Simulation summary

Within PBEsol ΔSCF on r2SCAN+rVV10 geometries, a surface Mo atom (bonded to 2 O and 10 Mo, and to F of the adsorbate; 1.1 Å below the adsorbate-free surface's top heavy atom) beside adsorbed atomic F on 0.5 ML O(3-fold hollow)/Mo(110)-(2×1) (coverage 0.89 × 10¹⁴ cm⁻²) (remark: its lab check passed, but had no case like this) is found to have a core-level Mo 3d5/2 binding energy (from the Fermi level, calibrated to one measured line) of 228.35 eV and a core-level Mo 3d5/2 binding-energy shift (relative to the substrate's own line) of 0.45 eV.